Within HSE06, the tetragonal MgSc₅Zn₄(110) surface in No. 123 (9.3 Å film) is found to have a work function of 3.8 eV.
Within r²SCAN, an As_Se center in hexagonal KCuSe in No. 194 (1 in 8) is found to have a lattice constant a of 4.137 Å, a lattice constant c of 9.795 Å, a mean distance from the doped site to its 3 nearest neighbours of 2.329 Å and a change in volume per atom of 0.518 %.
tetragonal WCo₂Ni in No. 139 was studied in HSE06, where its calculated band gap equals 0.0 eV.
A neutral V_Ba center in orthorhombic BaSi (barium monosilicide) in No. 62 (32-atom cell) was studied in GGA-PBEsol, where its density of states within about 0.4 eV of the Fermi level equals 0.479 states/eV per atom.
Within rVV10, a 2D sheet of monoclinic ScSbSeTe₂ in No. 12 (1 layer) is found to have a calculated smallest direct gap of 0.963 eV.
Within HSE06, a Cs_K center (next to 4 F and 2 H) in tetragonal K₂HF in No. 123 (1 in 16) is found to have a calculated widest gap near the Fermi level of 4.890 eV and a calculated gap between filled and empty levels of 4.890 eV.
A Bi_S center in rhombohedral V₂CS₂ in No. 166 (1 in 14) was studied in vdW-DF-cx (remark: doubtful: it includes the strain energy of another functional's geometry), where its substitution energy equals 1.2 eV.
orthorhombic Ag₆Cu in No. 71 was studied in HSE06, where its density of states within about 0.4 eV of the Fermi level equals 0.224 states/eV per atom.
the orthorhombic Ba₂IrO₃(010) surface in No. 71 (6.0 Å film) was studied in r²SCAN+D3(BJ), where its density of states within about 0.2 eV of the Fermi level equals 0.533 states/eV per atom.
Within r²SCAN, rhombohedral MnCo₄Te₆ in No. 148 (remark: not the ground state) is found to have a density of states within about 0.4 eV of the Fermi level of 0.421 states/eV per atom, a spin polarisation near the Fermi level of 40.25 % and a largest spin moment on one atom of 4.020 μB.
Within r²SCAN, a Mn_Mg center (14-fold site) in tetragonal Mg₄Au₅Cu in No. 123 (12.5% Mn) is found to have a mean distance from the doped site to its 14 nearest neighbours of 2.963 Å and a change in volume per atom of -0.517 %.
Within HSE06, a Zn_Cu center in monoclinic NaCuMnSe₂ in No. 8 (1 in 6) (remark: doubtful) is found to have a net spin moment of the cell of 0.000 μB and a largest spin moment on one atom of 4.372 μB.
I substituting for Se (site 1 of 2) in LaIr4Se8 in R-3m (1 in 16) was studied in GGA-PBEsol, where its substitution energy equals -0.3 eV.
Within r²SCAN, the monoclinic Sr₂Sn₃O₈(110) surface in No. 12 (11.1 Å film) is found to have a calculated smallest direct gap of 2.619 eV.
Within GGA-PBEsol, a Si_Ge center (8-fold site) in orthorhombic Ca₅Ge₃O in No. 69 (1 in 12) is found to have a density of states within about 0.4 eV of the Fermi level of 0.549 states/eV per atom.
Within GGA-PBEsol, the orthorhombic ZrAuGa(110) surface in No. 62 (3.4 Å film) is found to have a calculated band gap of 0.0 eV.
monoclinic Al₂B₆P₂Sb₅As in No. 8 was studied in r²SCAN, where its volume equals 18 Å³/atom.
Within GW (G₀W₀@r²SCAN), W substituting for Si in Cu2ZnSiS4 in Pmn21 (1 in 4) is found to have a calculated widest gap near the Fermi level of 1.264 eV and a calculated gap between filled and empty levels of 1.264 eV. Experimentally, undoped Cu2ZnSiS4 (orthorhombic, wurtzite-derived, Pmn21) has a band gap of 3.25 eV.
Within rVV10, a sheet of TiS2 in C2/m (4 layers) is found to have a cleavage energy of 0.5 J/m2.
the monoclinic Mn₂Ni₄Zn₃(001) surface in No. 12 (7.4 Å film) was studied in HSE06 (remark: doubtful), where its work function equals 4.1 eV.
Y4AsTe3 in I4/mmm was studied in r²SCAN+SOC, where its density of states within about 0.2 eV of the Fermi level equals 0.413 states/eV per atom.
the trigonal Sr₂Ag₆Sn(10-10) surface in No. 164 (10.3 Å film) was studied in HSE06, where its density of states within about 0.2 eV of the Fermi level equals 0.388 states/eV per atom.
Within r²SCAN+rVV10, rhombohedral AlSiTe in No. 166 is found to have a mean electron mass of 0.66 m_e.
monoclinic Mg₄AuCu₂Ga in No. 12 was studied in GGA-PBEsol, where its lattice constant a equals 7.845 Å, its lattice constant b equals 4.522 Å, its lattice constant c equals 7.834 Å, its density equals 6.226 g/cm³, its mean distance to the nearest neighbour equals 2.748 Å and its mean distance from Ga to its 8 nearest neighbours equals 2.790 Å.